Calculated properties

Formula & System & Functional & Remark & Result \\
\hline
SF₄ adsorbed on hydroxylated α-quartz SiO₂(0001) with 9.7 geminal OH groups per nm² & non-dissociative adsorption, θ = 0.70 nm⁻² & HSE06-D3//r2SCAN+rVV10 & the same calculation in r2SCAN+rVV10 missed its lab check & ΔE_ads (negative means binding) -0.28 eV \\
atomic O adsorbed on Ge(100)-(2×1), with one H on each dimer atom & coverage 0.78 per nm² & ωB97M-V//r2SCAN+rVV10 & not checked against measurements; at best metastable, as a reacted form is lower in r2SCAN+rVV10; a bond of the surface opens & ΔE_ads (negative means binding) -5.27 eV; energy of adsorption from half an isolated O₂ molecule -2.59 eV \\
Ni(PF₃)₄* on Si-terminated NiSi₂(111) & - & RPBE//rev-vdW-DF2 & the same calculation in rev-vdW-DF2 missed its lab check & binding energy to the surface (negative if bound) 0.24 eV; formation energy (reference phases: Ni(s), HF(g), PH₃(g), H₂(g)) -5.27 eV \\
adsorbed MoOBr on tetragonal MoSi₂(112) (Si termination, 12.1 O/nm² preadsorbed) & simulation cell of 1.24 nm² in the surface plane & RPBE//rev-vdW-DF2 & the same calculation in rev-vdW-DF2 missed its lab check on clean surfaces; the surface itself rearranges; the layer rearranges into a higher form than its reference, and a lower one may exist; the layer has a lower arrangement that the search missed; may include a further rebuilding of the surface & binding energy to the surface (negative if bound) -2.45 eV; E_ads − E_ads(clean surface), positive if weaker 2.16 eV \\
HNEtMe adsorbed on bare TiN(100) & coverage 0.86 per nm², intact & rev-vdW-DF2 & the same calculation in r2SCAN+rVV10 missed its lab check & ΔE_ads (negative means binding) -1.04 eV \\
SiH₃OCH(CH₂N(CH₃)₂)(CH₃)/δ-Ni₂Si(100) (Ni-terminated, cell axes b < a < c) & - & r2SCAN+rVV10//rev-vdW-DF2 & the same calculation in rev-vdW-DF2 missed its lab check; some starts fell apart, so it may be short-lived & binding energy to the surface (negative if bound) -3.53 eV; formation energy w.r.t. CH₄(g), NH₃(g), H₂O(g), SiH₄(g) and H₂(g) 0.83 eV \\
Zr(NMe2)4 adsorbed on β-Si3N4(0001) with 6.0 F and 6.0 NH per nm² & non-dissociative adsorption, θ = 0.67 nm⁻² & ωB97M-V//r2SCAN+rVV10 & not checked against measurements; at best metastable, as a reacted form is lower in r2SCAN+rVV10 & ΔE_ads (negative means binding) -0.83 eV \\
fluorine adatom on a clean molybdenum (110) surface & 0.89/nm² coverage & RPA@PBEsol//r2SCAN+rVV10 & not checked against measurements & ΔE_ads (negative means binding) -4.41 eV \\
HCN on Al-terminated γ-TiAl(110) & - & RPBE//rev-vdW-DF2 & the same calculation in rev-vdW-DF2 missed its lab check & binding energy to the surface (negative if bound) -1.65 eV; formation energy relative to CH₄(g), NH₃(g) and H₂(g) 1.55 eV \\
GaMe3 adsorbed on Si0.5Ge0.5(100)-(2×1), with one H on each dimer atom & non-dissociative adsorption, θ = 0.82 nm⁻² & RPA+rSE@PBEsol//r2SCAN+rVV10 & not checked against measurements; one random arrangement of the alloy; at best metastable, as a reacted form is lower in r2SCAN+rVV10 & ΔE_ads (negative means binding) -0.52 eV \\
SiF₄ adsorbed on W(110)-(2×1)-O with 0.5 ML O in threefold hollows & non-dissociative adsorption, θ = 0.88 nm⁻² & r2SCAN+rVV10 & not checked against measurements & ΔE_ads (negative means binding) -0.38 eV \\
AlCl3 adsorbed on a free monolayer of MoSe2 & coverage 0.66 per nm², intact & HSE06-D3//r2SCAN+rVV10 & not checked against measurements; counts from the monomer, though the vapour can be largely dimers & ΔE_ads (negative means binding) -1.15 eV \\
AlMe2(OiPr) adsorbed on hydroxylated monoclinic HfO2(-111), with 2.3 terminal OH, 2.3 bridging OH and 2.3 H2O per nm² & coverage 0.76 per nm², intact & rev-vdW-DF2//r2SCAN+rVV10 & not checked against measurements; counts from the monomer, though the vapour can be largely dimers & ΔE_ads (negative means binding) -1.88 eV \\
trimethylgallium (TMGa) on clean Ru(0001) & non-dissociative adsorption, θ = 0.99 nm⁻² & RPA@PBEsol//r2SCAN+rVV10 & not checked against measurements; at best metastable, as a reacted form is lower in r2SCAN+rVV10 & ΔE_ads (negative means binding) -1.22 eV \\
SiH3(NEt2) adsorbed on bare α-Al2O3(0001) & non-dissociative adsorption, θ = 0.73 nm⁻² & rev-vdW-DF2//r2SCAN+rVV10 & not checked against measurements; partly dissociated, with a bond stretched by over 18%; at best metastable, as a reacted form is lower in r2SCAN+rVV10 & ΔE_ads (negative means binding) -2.18 eV \\
InCl₃ adsorbate on a hydroxylated monoclinic ZrO₂(1̄11) surface with a bridging OH coverage of 4.5 per nm² & non-dissociative adsorption, θ = 0.75 nm⁻² & RPBE-D3//r2SCAN+rVV10 & not checked against measurements; counts from the monomer, though the vapour can be largely dimers; a bond of the surface opens & ΔE_ads (negative means binding) -2.37 eV \\
TiCl4 adsorbed on hydroxylated hexagonal La2O3(0001), with 10.0 OH per nm² & coverage 0.83 per nm², intact & HSE06-D3//r2SCAN+rVV10 & not checked against measurements; one of several forms of this termination; the surface is metastable, as it has a lower form; a bond of the surface opens & ΔE_ads (negative means binding) -4.01 eV \\
Si-terminated TiSi(210) (lattice constants b < c < a) with adsorbed Ti(C₆H₆)₂ & - & RPBE//rev-vdW-DF2 & the same calculation in rev-vdW-DF2 missed its lab check & binding energy to the surface (negative if bound) 0.09 eV; formation energy relative to Ti(s), CH₄(g) and H₂(g) 14.54 eV \\
HCl on the fully Si–OH terminated 4H-SiC(0001) surface & non-dissociative adsorption, θ = 1.02 nm⁻² & r2SCAN+rVV10 & not checked against measurements; an idealized termination & ΔE_ads (negative means binding) -0.34 eV \\
HfF₄ on amorphous Si₂N₂O with NH₂, OH and NH surface densities of 1.7, 3.4 and 3.4 nm⁻² & non-dissociative adsorption, θ = 0.85 nm⁻² & HSE06-D3//r2SCAN+rVV10 & not checked against measurements; one small patch, and a learned potential made the glass; the surface is metastable, as it has a lower form & ΔE_ads (negative means binding) -1.85 eV \\
Sn(NMe2)4 adsorbed on bare rutile SnO2(110) & non-dissociative adsorption, θ = 0.78 nm⁻² & r2SCAN+rVV10 & not checked against measurements; depends on the slab's thickness & ΔE_ads (negative means binding) -3.29 eV \\
SiH₄ adsorbed on the clean NiAl(110) surface & non-dissociative adsorption, θ = 1.08 nm⁻² & rev-vdW-DF2 & the same calculation in r2SCAN+rVV10 missed its lab check; partly dissociated, with a bond stretched by over 18% & ΔE_ads (negative means binding) -0.88 eV \\
SiMe4 adsorbed on a free monolayer of MoS2 & coverage 0.72 per nm², intact & r2SCAN+rVV10 & not checked against measurements & ΔE_ads (negative means binding) -0.34 eV \\
Br₂/hydroxylated anatase TiO₂(001), terminal OH density 4.7 nm⁻² & non-dissociative adsorption, θ = 0.78 nm⁻² & r2SCAN+rVV10 & not checked against measurements; the real surface's reconstruction is left out & ΔE_ads (negative means binding) -0.44 eV \\
SiH₄(ads) on a-InGaZnO₄, OH site density 6.9 /nm² & non-dissociative adsorption, θ = 0.86 nm⁻² & r2SCAN+rVV10 & not checked against measurements; one small patch, and a learned potential made the glass; the surface is metastable, as it has a lower form & ΔE_ads (negative means binding) -0.37 eV \\
CH₃N(CH₃)CH₂CH₂NCH₂ adsorbed on NiSi(111) exposing both Ni and Si atoms & - & optB88-vdW//rev-vdW-DF2 & the same calculation in rev-vdW-DF2 missed its lab check & binding energy to the surface (negative if bound) -2.78 eV; formation energy relative to CH₄(g), NH₃(g) and H₂(g) 3.33 eV \\
additional Cl adatom on Rh(111) already carrying 7.0 Cl atoms/nm² & simulation cell of 1.01 nm² in the surface plane & r2SCAN+rVV10//rev-vdW-DF2 & the same calculation in rev-vdW-DF2 missed its lab check on clean surfaces; the slab's lower magnetic state isn't used & binding energy to the surface (negative if bound) -2.62 eV; E_ads − E_ads(clean surface), positive if weaker 1.19 eV \\
SiI4 adsorbed on Si-terminated ZrSi2(021) (axes c < a < b) & - & r2SCAN+rVV10//rev-vdW-DF2 & the same calculation in rev-vdW-DF2 missed its lab check; some starts fell apart, so it may be short-lived & binding energy to the surface (negative if bound) -1.50 eV; formation energy relative to HI(g), SiH₄(g) and H₂(g) -4.26 eV \\
N,N'-di-tert-butylacetamidine adsorbed on bare Cu(111) & non-dissociative adsorption, θ = 0.67 nm⁻² & r2SCAN+rVV10 & this method missed its lab check & ΔE_ads (negative means binding) -1.07 eV \\
AlHF2 adsorbed on Al/Co-terminated CoAl(110) & - & optB88-vdW//rev-vdW-DF2 & the same calculation in rev-vdW-DF2 missed its lab check & binding energy to the surface (negative if bound) -2.59 eV; formation energy relative to Al(s), HF(g) and H₂(g) -5.09 eV \\
enol tautomer of acetylacetone adsorbed on bare Ir(111) & non-dissociative adsorption, θ = 0.98 nm⁻² & r2SCAN+rVV10 & this method missed its lab check & ΔE_ads (negative means binding) -1.66 eV \\
cyclo-CH(SiCl₃)CHCHCHCH adsorption structure on CoSi(100) with Co/Si surface termination & - & rev-vdW-DF2 & this method missed its lab check & binding energy to the surface (negative if bound) -1.58 eV; formation energy relative to HCl(g), SiH₄(g), CH₄(g) and H₂(g) 1.86 eV \\